Calculated properties

| Compound | Case | Method | Entropy of the singlet transition state relative to the separated reactants at 298 K and 1 bar [J/(mol K)] | ZPE correction to the singlet barrier height measured from the isolated reactants [kJ/mol] |
|---|---|---|---|---|
| gas-phase protolysis PtH(CH3)2Cp + H2 → PtH2(CH3)Cp + CH4 | - | ωB97X-D3(BJ) | -119.3 | 9.2 |
| reaction of Si(CH₃)₄ with HI to form SiI(CH₃)₃ and CH₄ in the gas phase | - | ωB97X-D3(BJ) | -128.8 | 11.8 |
| gas-phase ligand-exchange reaction Ir(hfac)(CO)₂ + Al(CH₃)₃ → Ir(CH₃)(CO)₂ + Al(hfac)(CH₃)₂ | hfac: hexafluoroacetylacetonate | ωB97X-D3(BJ) | -198.1 | 4.6 |
| the gas-phase protolysis Al(N(CH3)2)3 + CH3SH → Al(N(CH3)2)2(CH3S) + HN(CH3)2 | - | ωB97X-D3(BJ) | -158.0 | -2.8 |